Crystal, Symmetry, Case, Functional, Remark, Result
AlZn7S5Te3, P1, middle pair, HSE06, -, theoretical largest E_g near the Fermi energy 1.329 eV; theoretical energy gap between occupied and unoccupied states 0.000 eV
NiPd3Fe4 (010), #12, slab thickness = 4.1 Å, HSE06, -, net magnetization 1.9 μB per atom
GaAuLa6, #12, "Li substituting for Au, 1 of 4 replaced", HSE06, -, substitutional energy 1.2 eV
Ga3PSb2, #25, -, HSE06, -, theoretical largest E_g near the Fermi energy 0.633 eV; theoretical energy gap between occupied and unoccupied states 0.633 eV
VPbAsO6, #149, "neutral vacancy on the O sublattice, 27-atom supercell", r²SCAN, -, net spin magnetization integrated over the cell 2 Bohr magnetons; maximum atom-resolved spin moment 0.793 Bohr magnetons
SnY, #11, -, r²SCAN, -, θ_D from the mean sound velocity 268.1 K
AlSc2Y3N6 (010), #12, slab thickness = 9.8 Å, r²SCAN, -, ionisation energy 3.1 eV
Cu2SrO2, #141, -, PBEsol, -, V/N 14 Å³ per atom
ZnLiRbO2 (100), #119, slab thickness = 3.5 Å, HISS, -, "theoretical direct gap E_g,dir 3.884 eV"
Hf5Ge4, #193, "neutral vacancy on the Hf sublattice (8-fold site), 36-atom cell, Ge-rich growth conditions", TPSS, doubtful: it includes the strain energy of another functional's geometry, E_f 1.3 eV
Al3PdZr2, #194, -, HISS, -, DOS near E_F (about ±0.4 eV) 0.627 states/eV per atom
GaFeMn2 (110), #225, slab thickness = 8.2 Å, rVV10, -, DOS near E_F (about ±0.2 eV) 1.446 states/eV per atom; spin polarization near E_F 19.26 %; maximum atom-resolved spin moment 2.977 Bohr magnetons